Calculated properties

* Ta2WFe (space group Fm-3m): DFT (r2SCAN) reflectance (450 nm) 59 %, reflectance (550 nm) 65 %, reflectance (633 nm) 62 %, reflectance (650 nm) 61 %
* orthorhombic Au8Zn3Ga2 (space group Cmmm, #65): DFT (r2SCAN) reflectance (450 nm) 71 %, reflectance (550 nm) 81 %, reflectance (633 nm) 88 %, reflectance (650 nm) 88 %
* rhombohedral SnTe2 (space group R-3m, #166): r2SCAN+rVV10 reflectance (450 nm) 31 %, reflectance (550 nm) 45 %, reflectance (633 nm) 48 %, reflectance (650 nm) 49 %
* tetragonal ordered YPt2Ga1.5Al0.5 (space group P-4m2, #115): DFT (r2SCAN) reflectance (450 nm) 39 %, reflectance (550 nm) 57 %, reflectance (633 nm) 60 %, reflectance (650 nm) 60 %
* monoclinic La4GeSeS2 (space group P2/m, #10): r2SCAN+rVV10 reflectance (450 nm) 25 %, reflectance (550 nm) 26 %, reflectance (633 nm) 30 %, reflectance (650 nm) 31 %
* tetragonal HfNbSi (space group I4/mmm, #139): DFT (r2SCAN) reflectance (450 nm) 52 %, reflectance (550 nm) 57 %, reflectance (633 nm) 54 %, reflectance (650 nm) 54 %
* tetragonal Ba2AgAu3Zn4 (space group P-4m2, #115): DFT (r2SCAN) reflectance (450 nm) 63 %, reflectance (550 nm) 61 %, reflectance (633 nm) 67 %, reflectance (650 nm) 68 %
* orthorhombic LaIrAl4 (space group Cmcm, #63): DFT (r2SCAN) reflectance (450 nm) 52 %, reflectance (550 nm) 54 %, reflectance (633 nm) 59 %, reflectance (650 nm) 60 %
* monoclinic Sc4GeAs2S (space group P2/m, #10): DFT (r2SCAN) reflectance (450 nm) 40 %, reflectance (550 nm) 41 %, reflectance (633 nm) 41 %, reflectance (650 nm) 40 %
* monoclinic Ca8RhZn2 (space group C2/m, #12): DFT (r2SCAN) reflectance (450 nm) 53 %, reflectance (550 nm) 56 %, reflectance (633 nm) 60 %, reflectance (650 nm) 60 %
* tetragonal La2Ni4BiAs3 (space group P-4m2, #115): DFT (r2SCAN) reflectance (450 nm) 40 %, reflectance (550 nm) 48 %, reflectance (633 nm) 47 %, reflectance (650 nm) 46 %
* tetragonal Sr2Ag4Zn3Al (space group P-4m2, #115): DFT (r2SCAN) reflectance (450 nm) 74 %, reflectance (550 nm) 80 %, reflectance (633 nm) 80 %, reflectance (650 nm) 80 %
* tetragonal Ca5Sn3 (space group I4/mcm, #140): DFT (r2SCAN) reflectance (450 nm) 52 %, reflectance (550 nm) 57 %, reflectance (633 nm) 52 %, reflectance (650 nm) 51 %
* La3Ni8In (space group R3m): DFT (r2SCAN) reflectance (450 nm) 52 %, reflectance (550 nm) 55 %, reflectance (633 nm) 56 %, reflectance (650 nm) 55 %
* tetragonal CaZnGa3 (space group I4mm, #107): DFT (r2SCAN) reflectance (450 nm) 58 %, reflectance (550 nm) 60 %, reflectance (633 nm) 64 %, reflectance (650 nm) 64 %
* MgPd6Pt5 (space group Cmmm): DFT (r2SCAN) reflectance (450 nm) 64 %, reflectance (550 nm) 71 %, reflectance (633 nm) 75 %, reflectance (650 nm) 76 %
* hexagonal La3ZnGa3Ge2 (space group P-62m, #189): DFT (r2SCAN) reflectance (450 nm) 59 %, reflectance (550 nm) 63 %, reflectance (633 nm) 57 %, reflectance (650 nm) 56 %
* hexagonal HfZr2 (space group P-62m, #189): DFT (r2SCAN) reflectance (450 nm) 60 %, reflectance (550 nm) 63 %, reflectance (633 nm) 61 %, reflectance (650 nm) 61 %
* trigonal KCeCu2P2 (space group P-3m1, #164): DFT (r2SCAN) reflectance (450 nm) 34 %, reflectance (550 nm) 37 %, reflectance (633 nm) 40 %, reflectance (650 nm) 40 %
* MgZr4Se8 (space group C2/m): DFT (r2SCAN) reflectance (450 nm) 27 %, reflectance (550 nm) 38 %, reflectance (633 nm) 36 %, reflectance (650 nm) 35 %
* tetragonal Sr2MgRh3As4 (space group P-4m2, #115): DFT (r2SCAN) reflectance (450 nm) 21 %, reflectance (550 nm) 41 %, reflectance (633 nm) 57 %, reflectance (650 nm) 59 %
* cubic Sr2RhHfO6 (space group Fm-3m, #225): DFT (r2SCAN) reflectance (450 nm) 15 %, reflectance (550 nm) 15 %, reflectance (633 nm) 13 %, reflectance (650 nm) 13 %
* rhombohedral BaZnAl2 (space group R3m, #160): DFT (r2SCAN) reflectance (450 nm) 48 %, reflectance (550 nm) 59 %, reflectance (633 nm) 54 %, reflectance (650 nm) 52 %
* gamma-brass Au9In4: DFT (r2SCAN) reflectance (450 nm) 70 %, reflectance (550 nm) 75 %, reflectance (633 nm) 78 %, reflectance (650 nm) 78 %
* rhombohedral Mn2RhN (space group R-3m, #166): DFT (r2SCAN) reflectance (450 nm) 51 %, reflectance (550 nm) 54 %, reflectance (633 nm) 59 %, reflectance (650 nm) 60 %
* orthorhombic Sr5Au6 (space group Cmmm, #65): DFT (r2SCAN) reflectance (450 nm) 43 %, reflectance (550 nm) 41 %, reflectance (633 nm) 46 %, reflectance (650 nm) 48 %
* hexagonal Hf2Mo3Si (space group P6_3/mmc, #194): DFT (r2SCAN) reflectance (450 nm) 59 %, reflectance (550 nm) 57 %, reflectance (633 nm) 59 %, reflectance (650 nm) 59 %
* monoclinic Ca2PtSn (space group P2_1/m, #11): DFT (r2SCAN) reflectance (450 nm) 32 %, reflectance (550 nm) 44 %, reflectance (633 nm) 54 %, reflectance (650 nm) 56 %
* monoclinic Ca3Zn2Ga4 (space group C2/m, #12): DFT (r2SCAN) reflectance (450 nm) 51 %, reflectance (550 nm) 58 %, reflectance (633 nm) 58 %, reflectance (650 nm) 59 %
* monoclinic Zr3Au2Ga4 (space group C2/m, #12): DFT (r2SCAN) reflectance (450 nm) 49 %, reflectance (550 nm) 49 %, reflectance (633 nm) 52 %, reflectance (650 nm) 52 %
* monoclinic MoBi2S (space group C2/m, #12): r2SCAN+rVV10 reflectance (450 nm) 51 %, reflectance (550 nm) 54 %, reflectance (633 nm) 55 %, reflectance (650 nm) 55 %
* hexagonal Ni2TiSi (space group P6_3/mmc, #194): DFT (r2SCAN) reflectance (450 nm) 57 %, reflectance (550 nm) 52 %, reflectance (633 nm) 48 %, reflectance (650 nm) 46 %